First-principles data

| Crystal | Space group | Case | Method | Remark | Result |
|---|---|---|---|---|---|
| MoO2(CH3)I adsorbed on Mo(110) | - | - | RPBE//rev-vdW-DF2 | the same calculation in rev-vdW-DF2 missed its lab check | formation energy relative to Mo(s), CH4(g), HI(g), H2O(g) and H2(g) -2.20 eV |
| the gas-phase dissociation PbOF⁻ → PbF + O⁻ | - | - | ωB97M-V//ωB97X-D3(BJ) | not checked against measurements | dissociation energy (T = 0 K) 3.97 eV |
| clean AlN(10-10) surface | - | N atom (bonded to N, and to Al of the surface) of intact adsorbed N2, coverage 1.08 per nm² | r2SCAN+rVV10 | - | N-N bond distance 1.09 angstrom; r(N_ads–Al_surf) 2.13 angstrom; perpendicular height above the outermost heavy atom of the adsorbate-free substrate 1.9 angstrom |
| monoclinic ZrO2 | - | vacancy–N defect pair (VO–NO), in its lowest form at each charge | hybrid DFT (HSE06) | not checked against measurements | trace of the relaxation volume tensor for q = -1, EF at the VBM 1.0 Å^3; V_rel (q = -1, EF = CBM) 1.6 Å^3; gradient of formation energy against tensile biaxial strain, (001) plane, charge -1, p-type limit (EF at VBM) -66 meV/%; strain derivative of the defect formation energy under uniaxial tension along [100], charge state -1, Fermi level at the VBM -54 meV/% |
| Cu(111)/Ru(10-10) interface (fcc/hcp) | - | listed from the bottom up, matched at 10:5 surface cells, strained by up to 1.8%, each crystal's close-packed rows turned from the last one's by 19° | r2SCAN + Landauer transport | this method missed its lab check; an idealized interface | specific resistance (resistance × area) 1.03 fΩ m²; average reflection probability R for electrons incident from the lower Cu side 50.8 %; average reflection probability R for electrons incident from the upper Ru side 61.9 %; Landauer G/A 0.5468 ×10¹⁵ S/m² |
| transition structure for Mo(HCOO)(OH)Cl2 formation by gas-phase addition of HCHO to MoO2Cl2 | - | singlet path, step 2 of 2 | ωB97X-D3(BJ) | - | absolute value of the imaginary frequency 1693 cm⁻¹; r_Mo–C (extra reactant–reactant bond) 2.37 angstrom; Mayer bond order (MBO) of the additional Mo–C bond linking the reactants 0.20; r_Mo–O (extra reactant–reactant bond) 1.98 angstrom; Mayer bond order (MBO) of the additional Mo–O bond linking the reactants 0.87; net Hirshfeld charge on the first reactant moiety 0.00 e |
| surface reaction CH2OH_ads → HCHO_ads + H_ads on NiAl(110), Al/Ni termination | - | - | harmonic transition-state theory on RPBE//rev-vdW-DF2 | - | 200 °C forward rate constant, log10(k/s⁻¹) 8.2; 300 °C forward rate constant, log10(k/s⁻¹) 9.0; 400 °C forward rate constant, log10(k/s⁻¹) 9.6; log10 of the site-normalized backward rate constant in s⁻¹ at unit coverages, 300 °C 6.0 |
| anatase TiO2(101), initially without adsorbates, modified by swapping 1.7 O per square nanometre for 2 F apiece | - | reaction O(surface) + F2(g) → 2 F(surface) + 1/2 O2(g), 1.16 nm² cell | RPBE//r2SCAN+rVV10 | not checked against measurements | ΔEr averaged over coverage from 0 to this value -4.10 eV |
| F atom adsorbed on the surface of a freestanding 1T-HfS2 monolayer | - | - | dielectric-dependent range-separated hybrid r2SCAN | depends on the cell's size; the same atoms are lower as another defect; one charge is never the lowest in HSE06 (negative U); such values missed their lab check | (0/+) level relative to the valence band maximum 0.88 eV; (0/+) level's depth below the conduction band minimum 2.18 eV; defect level ε(+1/0) with respect to the vacuum level -6.62 eV |
| gaseous WPhCl5 | - | name: pentachloro(phenyl)tungsten | r2SCAN-D4//ωB97X-D3(BJ) | not checked against measurements | vertical ionization energy 8.88 eV; adiabatic ionization energy (AIE) 8.48 eV; electron affinity at the fixed neutral geometry 3.36 eV; adiabatic electron affinity 3.65 eV; first VDE of the corresponding monoanion 3.71 eV |
| Si3N4 layer on the (111) surface of silicon | - | N atom (bonded to 3 Si at 1.72 to 1.79 Å; 0.0 Å from the defect's centre; 5.1 Å into the amorphous Si3N4 from the interface) at an N dangling bond (backed by three Si) (charge -1; 5.1 Å into the amorphous Si3N4 from the interface) in a stack | HSE06 ΔSCF | atoms' shifts narrowly missed their lab check; one small model of the interface | N 1s core-level shift (CLS) referenced to the same atom in the defect-free cell -2.72 eV |
| wurtzite-type AlN containing Hf at 6.25% of cation sites and charge-balancing cation vacancies at 2.08% of cation sites | - | stress-free, one quasi-random Al44Hf3N48 cell | hybrid DFT (HSE06) | - | static relative permittivity εr normal to c at constant strain 8.21; static dielectric constant along c at fixed strain 9.98 |
| amorphous In-Zn mixed oxide with a molar In-to-Zn ratio of 1:5 | - | In atom (neighbours O at 2.11, 2.12 and 2.18 Å; nearest metal Zn at 2.85 Å; 1.72 Å from the defect) with the most spin in its sphere at an O vacancy holding one H (charge 0; as H on metal; the missing O was bonded to 1 In and 2 Zn; nearest metals In at 1.7 Å, Zn at 2.2 Å, Zn at 2.5 Å, Zn at 2.6 Å and Zn at 3.1 Å) | LAK on r2SCAN geometries | not checked against measurements; a learned potential made the glass; the isotropic part lacks core polarization; this form is never the stable one in HSE06 | ¹¹⁵In isotropic hyperfine coupling constant 4558 MHz; principal hyperfine parameter Aii of ¹¹⁵In (smallest in magnitude) 4448 MHz; ¹¹⁵In HFCC (intermediate-magnitude principal component) 4453 MHz; principal value of A(¹¹⁵In) with the largest magnitude 4772 MHz |
| cubic SrTiO3 | Pm-3m | Ga on Ti's site, in the growth that favours it most, with chemical potentials relative to the elements of -3.88 eV for Ga and -8.87 eV for Ti | r2SCAN with HSE06 band edges | not checked against measurements | ΔEf(q = +1) with the Fermi energy at the VBM 1.14 eV; ΔEf(q = -1) with the Fermi energy at the VBM 1.68 eV; formation energy for EF in the middle of the band gap 0.02 eV |
| one Pd atom on suspended single-layer 1H-MoS2 with a vacancy cluster of one Mo plus its six nearest-neighbour S atoms | - | - | r2SCAN+rVV10 | not checked against measurements; the empty opening is metastable; the atom falls into the opening, which then holds it; leaving the opening costs more | out-of-plane migration barrier through the layer from the landing site 0.00 eV |
| L12 Pt3Ag | - | r2SCAN structure | r2SCAN+SOC + Boltzmann transport with a constant mean free path | not checked against measurements | orbital magnetoresistance with the field perpendicular to the current (three-axis average, field × mean free path = 100 T nm) 2.0 %; orbital magnetoresistance with the field perpendicular to the current (three-axis average, field × mean free path = 1000 T nm) 48 %; longitudinal orbital MR ratio [ρ(B) − ρ(0)]/ρ(0) at Bℓ = 100 T nm, three-axis mean 0.89 %; longitudinal orbital MR ratio [ρ(B) − ρ(0)]/ρ(0) at Bℓ = 1000 T nm, three-axis mean 19 % |